## ferroelectric o-phase (Pca21) HfO2 (001) layer between two grounded W (110) contacts, 8 cation planes thick, bcc W strained to fit the film, abrupt single-domain model, polarization counted from cubic fluorite, with 1 O removed for each outermost cation at its top interface, polarized away from the top interface
r2SCAN+rVV10 results
remark: not checked against measurements
ratio of the out-of-plane polarization in the middle of the film to that of the bulk: 109 %

## short-circuited RuO2(100)/Hf0.5Zr0.5O2(001)/RuO2(100) capacitor with a polar Pca2_1 film and O-terminated electrodes, 8 cation planes thick, ordered alloy, rutile RuO2 strained to fit the film, abrupt single-domain model, polarization counted from cubic fluorite, with 1/2 O added for each outermost cation at its top interface, polarized toward the top interface
r2SCAN+rVV10 results
remark: not checked against measurements
ratio of the out-of-plane polarization in the middle of the film to that of the bulk: 107 %

## (0001)-oriented wurtzite Zn0.67Mg0.33O between short-circuited rhodium-terminated RhAl(001) electrodes, 8 cation planes thick, ordered alloy with zigzag chains of the rarer cation, CsCl-type RhAl strained to fit the film, abrupt single-domain model
r2SCAN+rVV10 results
remark: not checked against measurements; the electrode is strained by up to 5.8%
ratio of the out-of-plane polarization in the middle of the film to that of the bulk: 101 %

## ferroelectric t-PbZr0.5Ti0.5O3(001) (P4mm) between (001)-oriented chromium plates with no voltage across them, 16 cation planes thick, ending in (Zr,Ti)O2 below and PbO above, ordered alloy, bcc Cr strained to fit the film, abrupt single-domain model, polarized toward the top interface
r2SCAN+rVV10 results
remark: not checked against measurements
ratio of the out-of-plane polarization in the middle of the film to that of the bulk: 99 %

## shorted Hf0.5Zr0.5O2-based FeCAP (Pca21 phase, (111) orientation) with Rh(111) electrodes, 6 cation planes thick, ordered alloy, fcc Rh strained to fit the film, abrupt single-domain model, polarization counted from cubic fluorite, with 1/2 O removed and 1/2 N added for each outermost cation at its top interface, polarized toward the top interface
r2SCAN+rVV10 results
remark: not checked against measurements
ratio of the out-of-plane polarization in the middle of the film to that of the bulk: 92 %

## short-circuited Mo(110)/wurtzite Al0.67Sc0.33N(0001)/Mo(110) capacitor, 8 cation planes thick, ordered alloy with zigzag chains of the rarer cation, bcc Mo strained to fit the film, abrupt single-domain model, with 1/3 N removed for each outermost cation at its top interface, polarized toward the top interface
r2SCAN+rVV10 results
remark: not checked against measurements
ratio of the out-of-plane polarization in the middle of the film to that of the bulk: 101 %